- Na$_{3}$ScO$_{2}$N$_{6}$ (R$\bar{3}$m): r²SCANh computed E$_{g}$ 4.6 eV
- double perovskite BaYCo$_{2}$O$_{6}$: r2SCAN meta-GGA volume 11 A^3/atom
- CdCuSCl (P2/m): r²SCAN+rVV10 mass per unit volume 4.83 g/cm3, cohesion energy 3.19 eV per atom
- SnZn$_{2}$HgPd$_{4}$ (P4/mmm): r2SCAN meta-GGA formation energy from the elements -0.4 eV per atom
- ZnNa$_{2}$S$_{2}$ (Ibam): DFT (PBE) magnetic moment 0.0 μB/atom
- InAu$_{2}$Ag$_{3}$Se$_{4}$ (P2$_{1}$): r²SCAN+rVV10 mass per unit volume 8.17 g/cm3, cohesion energy 3.25 eV per atom
- RhAlLa$_{2}$S$_{6}$ (P2$_{1}$/c): DFT (PBE) mass per unit volume 4.85 g/cm3, E$_{hull}$ (compound itself excluded from the hull) 96 meV/atom, cohesion energy 5.03 eV per atom
- NbRhO$_{4}$ (Imma): r2SCAN meta-GGA E$_{hull}$ (compound itself excluded from the hull) 19 meV/atom
- CrLi$_{4}$N$_{3}$ (C2/m): r²SCAN, from the elastic constants compressional wave speed in the polycrystal 7.45 km/s, polycrystalline shear wave velocity v$_{s}$ 4.19 km/s, θ$_{D}$ from the elastic constants C$_{ij}$ 639 K
- PbY$_{3}$C (Pm$\bar{3}$m): DFT (PBE) formation energy from the elements -0.6 eV per atom
- Cd$_{8}$Cu$_{9}$La$_{2}$ (R$\bar{3}$m): r2SCAN meta-GGA volume 18 A^3/atom
- TlTaS3 (R-3): r²SCAN+rVV10 magnetic moment 0.0 μB/atom